DD-PBE0 on HSE06 geometries predicts that an O interstitial defect paired with Al on a lattice site (O_i–Al_Si) in Si (charge 0, spin 1/2, about Cs symmetry, nucleus: Si with 4 Si at 2.35 to 2.36 Å, 3.64 Å from the atom with the most spin) (remark: this charge is never the stable one; probably depends on the cell's size; sensitive to the k-mesh) has a Voronoi spin population of the atom of 0.043 electrons.